{"compound": "MgPd5Ga2", "space_group": "I4/mmm", "method": "r2SCAN+SOC", "DOS near EF (about ±0.4 eV) [states/eV per atom]": 0.253}
{"compound": "delafossite silver aluminate", "space_group": "R-3m", "system": "substitutional Au impurity at the Ag site (Au_{Ag}), 1/7 substitution", "method": "HSE06", "remark": "doubtful: it includes the strain energy of another functional's geometry", "substitutional energy [eV]": 0.15}
{"compound": "monoclinic tungsten diphosphide", "system": "substitutional Ir impurity at the W site (Ir_{W}), 1/12 substitution", "method": "PET-OMat-S (machine-learned potential)", "substitutional energy [eV]": 0.96}
{"compound": "Fe4CoPt2Ni", "space_group": "P4mm", "system": "(110) surface, 7.5 Å film", "method": "r2SCAN", "total magnetic moment per atom [μ_B/atom]": 2.02}